Simulation summary

amorphous gallium-zinc oxide (1:5 Ga:Zn), Zn atom (neighbours O at 1.83, 1.88 and 1.90 Å; nearest metal Zn at 2.90 Å; 2.32 Å from the defect) at an O vacancy (charge +2; the missing O was bonded to 4 Zn; nearest metals Zn at 1.9 Å, Zn at 2.0 Å, Zn at 2.3 Å, Zn at 2.4 Å and Ga at 2.9 Å) by HSE06 ΔSCF on r2SCAN geometries (remark: not checked against measurements; a learned potential made the glass; without the cell's charged background, about 0.2 eV higher per unit of positive charge) => core-level Zn 2p binding-energy shift (relative to its element's mean in the defect-free film) 0.95 eV
amorphous In-Ga-Zn-O (In:Ga:Zn = 4:1:1), nearest metal to an H on metal at an O vacancy holding one H (charge -1; with two electrons trapped on metals) by r2SCAN ΔSCF (remark: not checked against measurements; a learned potential made the glass; without the cell's charged background, about 0.2 eV higher per unit of positive charge; most sites may ionize in a larger cell; some sites include a lasting rearrangement of the glass; most sites are probably less stable than at charge +1) => core-level Zn 2p binding-energy shift (relative to its element's mean in the defect-free film, mean over 6 sites where that is Zn) -0.07 eV, core-level Zn 2p binding-energy shift (relative to its element's mean in the defect-free film, lowest of 6 sites where that is Zn) -0.36 eV, core-level Zn 2p binding-energy shift (relative to its element's mean in the defect-free film, highest of 6 sites where that is Zn) 0.53 eV
amorphous In-Ga-Zn-O (In:Ga:Zn = 1:1:4), metal with a share of the trapped electrons at an O vacancy (charge 0) by LAK ΔSCF on r2SCAN geometries (remark: not checked against measurements; a learned potential made the glass) => core-level Zn 2p binding-energy shift (relative to its element's mean in the defect-free film, mean over 22 sites where that is Zn) 0.13 eV, core-level Zn 2p binding-energy shift (relative to its element's mean in the defect-free film, lowest of 22 sites where that is Zn) -0.23 eV, core-level Zn 2p binding-energy shift (relative to its element's mean in the defect-free film, highest of 22 sites where that is Zn) 0.80 eV, scatter (1σ) of the core-level Zn 2p binding-energy shift (over 22 sites where that is Zn) 0.28 eV
non-crystalline InGaZnO4 formed by cooling at 3 kelvin per picosecond, Zn atom (neighbours O at 1.97, 2.03 and 2.05 Å; H at 1.62 Å; nearest metal Zn at 2.77 Å; 1.62 Å from the defect) at an O vacancy with one H 2.2 Å away (charge -1; as H on metal; the missing O was bonded to 2 Ga and 1 Zn; the metals nearest to the vacant site are Ga at 1.6 Å, Ga at 1.6 Å, Zn at 2.1 Å, Ga at 3.2 Å and Zn at 3.4 Å) by LAK ΔSCF on r2SCAN geometries (remark: not checked against measurements; a learned potential made the glass; metals trap two of the electrons, and in HSE06 such forms are almost never as stable as charge +1; without the cell's charged background, about 0.2 eV higher per unit of positive charge) => core-level Zn 2p binding-energy shift (relative to its element's mean in the defect-free film) 0.13 eV
amorphous indium-zinc oxide (1:2 In:Zn), Zn atom (with a share of the trapped electrons; neighbours O at 1.92 and 1.99 Å; nearest metal Zn at 2.43 Å; 4.69 Å from the defect) at interstitial H (charge -1; as a hydroxyl; nearest metals Zn at 2.5 Å, Zn at 2.5 Å, In at 2.7 Å, In at 2.9 Å and Zn at 3.0 Å) by LAK ΔSCF on r2SCAN geometries (remark: not checked against measurements; a learned potential made the glass; it may ionize in a larger cell; metals trap two of the electrons, and in HSE06 such forms are almost never as stable as charge +1; includes a lasting rearrangement of the glass; without the cell's charged background, about 0.2 eV higher per unit of positive charge) => core-level Zn 2p binding-energy shift (relative to its element's mean in the defect-free film) 0.35 eV
amorphous indium-zinc oxide (1:5 In:Zn), Zn atom (neighbours O at 1.93, 2.00 and 2.07 Å; H at 1.62 Å; nearest metal Zn at 2.57 Å; 1.62 Å from the defect) at an O vacancy holding one H (charge +1; as H on metal; the missing O was bonded to 4 Zn; nearest metals Zn at 1.9 Å, Zn at 2.0 Å, Zn at 2.1 Å, Zn at 3.1 Å and Zn at 3.1 Å) by HSE06 ΔSCF on r2SCAN geometries (remark: not checked against measurements; a learned potential made the glass; without the cell's charged background, about 0.2 eV higher per unit of positive charge) => core-level Zn 2p binding-energy shift (relative to its element's mean in the defect-free film) 0.48 eV
amorphous indium-zinc oxide (2:1 In:Zn), Zn atom (with a share of the trapped electrons; neighbours O at 1.92, 2.00 and 2.02 Å; nearest metal Zn at 2.41 Å; 1.82 Å from the defect) at an O vacancy with one H 3.7 Å away (charge -1; as H on metal; the missing O was bonded to 1 In and 2 Zn; the metals nearest to the vacant site are Zn at 1.7 Å, In at 1.8 Å, Zn at 1.8 Å, Zn at 3.0 Å and In at 3.4 Å) by LAK ΔSCF on r2SCAN geometries (remark: not checked against measurements; a learned potential made the glass; it may ionize in a larger cell; metals trap two of the electrons, and in HSE06 such forms are almost never as stable as charge +1; without the cell's charged background, about 0.2 eV higher per unit of positive charge) => core-level Zn 2p binding-energy shift (relative to its element's mean in the defect-free film) -0.51 eV
amorphous gallium-zinc oxide (1:1 Ga:Zn), Zn atom (neighbours O at 1.87, 1.94 and 1.96 Å; nearest metal Zn at 2.85 Å; 2.32 Å from the defect) at interstitial H (charge +1; as a hydroxyl; nearest metals Zn at 2.3 Å, Zn at 2.3 Å, Ga at 2.4 Å, Zn at 2.5 Å and Ga at 3.0 Å) by HSE06 ΔSCF on r2SCAN geometries (remark: not checked against measurements; a learned potential made the glass; without the cell's charged background, about 0.2 eV higher per unit of positive charge) => core-level Zn 2p binding-energy shift (relative to its element's mean in the defect-free film) 0.94 eV
amorphous indium-zinc oxide (1:1 In:Zn), Zn atom (neighbours O at 1.98, 1.99 and 2.01 Å; H at 1.61 Å; nearest metal Zn at 2.92 Å; 1.61 Å from the defect) at interstitial H (charge -1; as H on metal; nearest metals Zn at 1.6 Å, In at 2.0 Å, In at 2.7 Å, Zn at 2.7 Å and Zn at 2.8 Å) by r2SCAN ΔSCF (remark: not checked against measurements; a learned potential made the glass; usually not the lowest form at this charge; includes a lasting rearrangement of the glass; without the cell's charged background, about 0.2 eV higher per unit of positive charge) => core-level Zn 2p binding-energy shift (relative to its element's mean in the defect-free film) 0.31 eV
amorphous In-Ga-Zn oxide (In:Ga:Zn = 1:1:2), Zn atom (neighbours O at 1.97, 2.03, 2.03, 2.12 and 2.31 Å; nearest metal Zn at 2.99 Å; 2.79 Å from the defect) at an O vacancy (charge +2; the missing O was bonded to 4 In; nearest metals In at 2.3 Å, In at 2.4 Å, In at 2.4 Å, Zn at 2.8 Å and In at 3.3 Å) by HSE06 ΔSCF on r2SCAN geometries (remark: not checked against measurements; a learned potential made the glass; includes a lasting rearrangement of the glass; without the cell's charged background, about 0.2 eV higher per unit of positive charge) => core-level Zn 2p binding-energy shift (relative to its element's mean in the defect-free film) 0.32 eV
zinc blende ZnSe (F-43m, no. 216), In_Zn–V_Se center, charge -1, atom: Zn with 1 Zn at 2.48 Å and 3 Se at 2.51 to 2.90 Å, 2.0 Å from the defect by r2SCAN ΔSCF (remark: such values missed their lab check, which had only other elements) => core-level Zn 2p binding-energy shift (relative to the perfect crystal) -0.75 eV, initial-state part of the Zn 2p shift (relative to the perfect crystal) -0.52 eV, final-state (screening) part of the Zn 2p shift (relative to the perfect crystal) -0.23 eV
amorphous gallium-zinc oxide (2:1 Ga:Zn), Zn atom (neighbours O at 1.89, 1.91, 1.92 and 2.05 Å; nearest metal Ga at 2.78 Å), pristine, quenched model 5 by LAK ΔSCF on r2SCAN geometries (remark: not checked against measurements; a learned potential made the glass) => core-level Zn 2p binding-energy shift (relative to its element's mean in the defect-free film) -0.24 eV